DFT results

With r²SCAN, we obtain for the (101) surface of SmRh2B2C (I4/mmm) (ending in Sm over Rh) a workfunction of 2.93 eV.
Calculations on a substitutionally disordered alloy of (Bi$_{0.75}$Ir$_{0.25}$)$_2$Te$_3$ (R$\bar{3}$m) with HSE yield a computed electronic band gap of 0.69 eV.
Calculations on a (111)-oriented surface of cubic Laves phase NpOs$_2$ (half a plane of Np termination above Os and, on the other side, half a plane of Np termination above 3 Os) with r²SCAN yield a surface energy γ̄ (mean of top and bottom surfaces) of 2.32 J m-2 and a mean direction-averaged surface stress (tensile positive) of 4.0 N/m.
Calculations on Li on Si's site in Li2CdSiS4 (Pmn21) with r2SCAN with HSE06 band edges yield a transition level ε(-3/-2) measured from the VBM of 2.80 eV and a transition level ε(-3/-2) measured down from the CBM of 1.06 eV.
Calculations on the Hf-vacancy pair (Hf$_{\mathrm{Al}}$–V$_{\mathrm{La}}$) in rhombohedral perovskite LaAlO$_3$ with PBE0 yield a pairing energy for Hf$_{\mathrm{Al}}$ (q = +1) + V$_{\mathrm{La}}$ (q = -2) ⇌ (Hf$_{\mathrm{Al}}$–V$_{\mathrm{La}}$) (q = -1) (positive = bound) of 0.70 eV and a pairing energy for Hf$_{\mathrm{Al}}$ (q = +1) + V$_{\mathrm{La}}$ (q = -3) ⇌ (Hf$_{\mathrm{Al}}$–V$_{\mathrm{La}}$) (q = -2) (positive = bound) of 0.78 eV.
Calculations on a dilute La dopant in Ti$_5$Si (R32) with r²SCAN (remark: it replaces Si; with a chemical potential of -2.14 eV for the replaced atom) yield a ΔH$_{sol}$ (elemental solute reference) of 2.12 eV.
With r²SCAN, we obtain for a (101)-oriented surface of anti-Ruddlesden-Popper Ca$_4$P$_2$O (half a plane of CaO termination above Ca, from the bulk band edges) a conduction band minimum below the vacuum level of 1.16 eV.
Calculations on a Cl-site vacancy in RbCdCl$_3$ (Pnma) (Wyckoff site 4c, atomic coordinates 0.33, 0.25, 0.5) with HSE yield a transition level ε(-1/+1) measured from the VBM of 3.79 eV and a transition level ε(-1/+1) measured down from the CBM of 1.33 eV.
With r²SCAN, we obtain for Ba$_4$Zr$_3$O$_{10}$ (I4/mmm) an energy above the convex hull of 0.0 meV atom⁻¹, an atomization energy per atom of 6.66 eV atom⁻¹ and a crystallographic density D$_x$ of 6.10 g/cm3.
With r²SCAN, we obtain for a dilute Si dopant in L21 Rh$_2$CuSn (remark: it replaces Sn) a solution energy E$_{sol}$ at solute saturation of 0.09 eV and a solute-induced volume change of -8.2 Å³ per solute atom.
Calculations on the (010) surface of Y2(CN2)3 (C2/m) (ending in Y2(CN2)3 over Y2(CN2)3, from the bulk band edges) with HSE yield an E$_{vac}$ − E$_{VBM}$ of 6.01 eV.
With HSE, we obtain for a Hf-site vacancy in β-HfMo$_2$O$_8$ a transition level ε(0/+1) measured from the VBM of 1.50 eV, a transition level ε(0/+1) measured down from the CBM of 2.88 eV, a transition level ε(-1/0) measured from the VBM of 1.79 eV, a transition level ε(-1/0) measured down from the CBM of 2.58 eV, a transition level ε(-4/-1) measured from the VBM of 2.27 eV and a transition level ε(-4/-1) measured down from the CBM of 2.11 eV.
With HSE, we obtain for a Ga-site vacancy in monoclinic Ga$_2$O$_3$ (remark: v_Ga can rearrange into a lower defect) a metastable transition level ε(-1/0) measured from the VBM of 1.39 eV and a metastable transition level ε(-1/0) measured down from the CBM of 2.80 eV.
Calculations on MgGeS$_3$ (C2/m) with r2SCAN+rVV10 yield a centre-to-centre layer separation in the crystal of 9.90 Å and a minimum interlayer atom–atom distance of 3.63 Å.
Calculations on the (010) surface of Sr2P4O12·6H2O (P-1) (ending in 2 H over H and O) with r²SCAN yield an azimuthally averaged tensile surface stress of 0.4 N/m.
Calculations on Se vacancy in Cu3PSe2S2 (Pmn21) (site 2a at 0 0.14 0.61, in the growth that favours it most) with r2SCAN with HSE06 band edges (remark: further charges may be stable) yield a defect formation energy at the valence band maximum (q = 0) of 0.92 eV.
Calculations on substitutional N on the Te site in ZnBeTe$_2$ (Pmn2$_1$) (2a (0, 0.39, 0.27), allowed μ$_i$ giving the lowest defect ΔH$_f$) with r2SCAN+rVV10 with HSE06 band edges yield a formation energy with the Fermi level at midgap of 2.03 eV.
Calculations on a (01$\bar{1}$)-oriented surface of Ba(PF$_6$)F (P$\bar{1}$) (F termination above F, F and P, from the bulk band edges) with r²SCAN yield a conduction band minimum below the vacuum level of 2.23 eV.
With r2SCAN+rVV10 with HSE06 band edges, we obtain for interstitial H in AgZnInSe3 (Cm) (in the growth that favours it most) a formation energy with the Fermi level at midgap of 1.29 eV.
With r2SCAN with HSE06 band edges, we obtain for substitutional Cl on the O site in polar orthorhombic ZrO$_2$ (on the 4a site, fractional coordinates 0.13, 0.43, 0.36) (remark: further charges may be stable) an emission linewidth at 300 K for hole capture by the 0 charge state of 0.55 eV.
Calculations on a (011)-oriented surface of C$_6$H$_6$CuN$_5$ (Pmmn) (3 H (out of CuH$_5$) termination above C, N (out of C$_2$NH), C, C$_2$H (out of C$_2$NH), 2 N, N, half a plane of C, CuH$_2$ (out of CuH$_5$) and C, from the bulk band edges) with HSE yield an E$_{vac}$ − E$_{VBM}$ of 4.78 eV.
With r²SCAN, we obtain for a substitutionally disordered alloy of W$_{3.75}$Nb$_{1.25}$Si$_3$ (I4/mcm) a volume of 14.7 A^3/atom.
Calculations on a Mg-site vacancy in MgAl$_2$Se$_4$ (R$\bar{3}$m) with HSE yield a transition level ε(-2/-1) measured from the VBM of 0.98 eV and a transition level ε(-2/-1) measured down from the CBM of 1.10 eV.
Calculations on P on Si's site in Sr3Ta6Si4O26 (P-62m) (in the growth that favours it most) with r2SCAN with HSE06 band edges yield a defect formation energy at the valence band maximum (q = +1) of -3.50 eV, a defect formation energy at the valence band maximum (q = 0) of 1.20 eV and a defect formation energy at the valence band maximum (q = -1) of 5.96 eV.